{"compound": "Ca_i in amorphous Ta2O5", "system": "electron chemical potential at midgap", "method": "r2SCAN meta-GGA", "remark": "not checked against measurements; a learned potential made the glass", "energetically favored charge state [e]": 2}
{"compound": "the gas-phase dissociative ionization e⁻ + W(CO)5(N2) → W(CO)4(N2)⁺ + CO + 2 e⁻", "method": "ωB97M-V//ωB97X-D3(BJ)", "remark": "not checked against measurements; far from the other functionals", "0 K thermochemical threshold energy [eV]": 9.53}
{"compound": "elementary step Al(CH3)3Br* + TiBr3* → Al(CH3)2Br* + Ti(CH3)Br3* on the Al-terminated (110) surface of γ-TiAl", "method": "rev-vdW-DF2", "remark": "this method puts whole depositions too far uphill", "reaction energy at infinite separation of the adsorbed species [eV]": -0.81}
{"compound": "amorphous InGaZnO4", "system": "O atom (bonded to 2 In and 1 Ga; 3.87 Å from the defect) at interstitial H (charge +1; as a hydroxyl; nearest metals Ga at 2.5 Å, Ga at 2.6 Å, In at 2.6 Å, Ga at 2.9 Å and Zn at 3.1 Å)", "method": "r2SCAN meta-GGA", "remark": "not checked against measurements; a learned potential made the glass; without the cell's charged background, about 0.2 eV higher per unit of positive charge; with the core hole its sign may differ", "O 1s binding energy shift in the initial-state approximation, relative to the O mean in the pristine film [eV]": -0.08, "initial-state oxygen 1s core-electron binding energy minus that of the same atom without the defect [eV]": 0.28}
{"compound": "the aqueous conversion of [ZnCl(H2O)5]⁺ (octahedral, singlet) to [ZnCl(H2O)3]⁺ (tetrahedral, singlet)", "system": "balanced by liquid water", "method": "PBE0-D3(BJ)/SMD//B3LYP-D4 with no outer waters", "remark": "not checked against measurements", "ΔG⦵ at 25 °C [kJ/mol]": -1.0}
{"compound": "SiH3SiHSiH3* → SiH3SiH* + SiH3* step on Si-terminated RhSi(011), MnP prototype, with b < a < c", "method": "harmonic transition-state theory on RPBE//rev-vdW-DF2", "remark": "an adsorbate has partly split", "log10 of the forward rate constant in s⁻¹ at 200 °C": 9.4, "log10 of the forward rate constant in s⁻¹ at 300 °C": 10.2, "log10 of the forward rate constant in s⁻¹ at 400 °C": 10.7}
{"compound": "Y in place of Ga at the 180° domain wall on (21-30) in wurtzite GaN", "system": "an IDB* with a kink every 2½ cells, whose step moves those kinks, charge 0, one defect per 87 Å² of wall", "method": "r²SCAN on r²SCAN+rVV10 geometries", "remark": "not checked against measurements", "E_bind (defect–wall, positive when attractive) [eV]": 0.149, "absolute value of the defect energy difference between the two domains [eV]": 0.000}
{"compound": "gas-phase dissociative electron attachment e⁻ + Se(tBu)Cl → SeCl + tBu⁻", "method": "PBE0-D3(BJ)//ωB97X-D3(BJ)", "remark": "not checked against measurements", "0 K thermochemical threshold energy [eV]": 2.66}
{"compound": "dissociation of gaseous Co(SiH3)(CO)2⁻ into Co(CO)2 and SiH3⁻", "method": "ωB97M-V//ωB97X-D3(BJ)", "remark": "not checked against measurements; the double hybrid and the other functionals disagree", "0 K dissociation energy [eV]": 2.28}
{"compound": "polar orthorhombic (Pca21) ZrO2 with Ce on 12.5% of the cation sites, with the dopants filling adjacent cation planes in turn, normal to the polar phase's c axis", "system": "stress-free, Zr28Ce4O64 cell, single domain, axis 1 the long one and 3 along the polarization as counted from fluorite", "method": "DFT-LDA", "remark": "not checked against measurements", "stiffness coefficient C44 [GPa]": 80, "stiffness coefficient C55 [GPa]": 77, "stiffness coefficient C66 [GPa]": 114}
{"compound": "(-111) face of bare monoclinic HfO2", "system": "ordered monolayer of the thiol C11H25NS (R-SH → RS* + H*, R = 11-aminoundecyl, H* on a surface anion), molecules packed at 4.58 per nm², 2 to a cell", "method": "rev-vdW-DF2", "remark": "protons moved, so the layer isn't quite the equation's product", "number of gauche defects in the chains [per cell]": 0, "mean molecule–substrate bond count [per molecule]": 1, "average S(molecule)–Hf(surface) bond distance [angstrom]": 2.75}
{"compound": "indium-doped wurtzite AlN (33.3% of cation sites)", "system": "(0001) layer under equibiaxial strain of +1%, one Al32In16N48 special quasi-random cell, domain-wall-free polarity inversion through the h-BN-like layered structure", "method": "r²SCAN+rVV10", "remark": "not checked against measurements", "polarization switching barrier [meV per formula unit]": 457.1, "ΔE(reversed − initial), same dopant site occupancy [meV per formula unit]": -0.2, "spontaneous polarization P_s (half the switched charge along c) [μC/cm2]": 121.2}